CdHg2SeTe2 (Cmc21), (100) surface, 13.5 Å film
functional: DFT-PBEsol
valence band maximum below the vacuum level: 5.20 eV

K3NbO2S2 (Fmm2), (110) surface, 6.9 Å film
functional: HISS
valence band maximum below the vacuum level: 6.22 eV